Calculated properties

crystal  symmetry  theory  lowest ω_opt(Γ) (< 0 if imaginary) [1/cm]
MgWN₂  #186  DFT-r2SCAN  -65.28